Calculated properties

| compound | case | theory | remark | result |
|---|---|---|---|---|
| SiH<sub>3</sub>F(ads) → SiH<sub>3</sub>(ads) + F(ads) on Si-terminated tetragonal MoSi<sub>2</sub>(112) | - | rev-vdW-DF2 | not checked against measurements | ΔE<sub>r</sub> (each adsorbed species calculated separately) -1.12 eV |
| isolated neutral Mn–Se atom pair | lowest electronic state found, relative to the separate atoms | scalar-relativistic Hartree-Fock | not checked against measurements | pair potential V(r) at r = 1.2 Å 48.00 eV; pair potential V(r) at r = 1.3 Å 31.78 eV; pair potential V(r) at r = 1.4 Å 21.29 eV; pair potential V(r) at r = 1.5 Å 13.83 eV; pair potential V(r) at r = 1.6 Å 8.679 eV; pair potential V(r) at r = 1.8 Å 2.810 eV |
| aqueous cleavage of the Si-N bond of Si(NH2)2F-NHSiH3 (a cluster model of silicon nitride) by acetic acid | 3 further explicit waters, etchant at 1 mol/L, associative path | ωB97M-V/C-PCM//B3LYP-D4 | this method missed its lab check; in ωB97M-V/SMD it lies below a neighboring minimum, so is no barrier from that side | Gibbs energy ΔG of transition state 2 (transfer of hydrogen) relative to the infinitely separated reactants at 25 °C 3.2 kJ/mol; Gibbs free energy of TS5 (H transfer) relative to the separated reactants at 25 °C 4.0 kJ/mol |
| alpha-Al<sub>2</sub>O<sub>3</sub> | Fe incorporated on the Al sublattice, charge -2, spin 3/2, about C3 symmetry, nucleus: O with 4 Al at 1.85 to 1.97 Å, 3.23 Å from the atom with the most spin, mean of 3 alike | r²SCAN on HSE06 geometries | - | C<sub>Q</sub>(¹⁷O) 2.22 MHz; net spin within the atom's Voronoi cell 0.003 electrons |
| HN(CH<sub>3</sub>)<sub>2</sub>* ⟶ N(CH<sub>3</sub>)<sub>2</sub>* + H* at the Si-terminated (011) facet of IrSi (lattice constants b < a < c) | - | r²SCAN+rVV10//rev-vdW-DF2 | the same calculation in rev-vdW-DF2 missed its lab check | intrinsic activation energy of the surface step, from the adsorbed reactant 0.82 eV; apparent activation barrier, referenced to the gas-phase reactant -1.16 eV |
| second transition state in the aqueous cleavage of the Zn-O bond of Zn(OH)(H2O)2-OSn(OH)3 (a cluster model of an oxide of In, Ga, Zn or Sn, such as IGZO or ITO) by HF with H3O⁺ | 3 further explicit waters, etchant at 1 mol/L, its parts already together, a path on which the metal first binds the new group; at this point: H transfer | B3LYP-D4/C-PCM | - | length of the Zn–O bond to the leaving group 2.329 Å; magnitude of the imaginary frequency ν‡ 554 cm^-1 |
| gaseous SiMe2(OEt) | name: ethoxodimethylsilicon | PBE0-D3(BJ)//ωB97X-D3(BJ) | not checked against measurements | vertical ionisation energy (VIE) 7.17 eV; adiabatic ionisation energy 5.94 eV; EA (vertical) 0.22 eV; adiabatic electron affinity (AEA) 0.84 eV; anion VDE 1.47 eV |
| Σ11 (113)[1-10] symmetric tilt grain boundary in bcc Mo | - | r2SCAN meta-GGA | this method missed its lab check | grain-boundary energy γ<sub>GB</sub> 2.032 J/m²; excess volume per unit interface area 0.28 Å |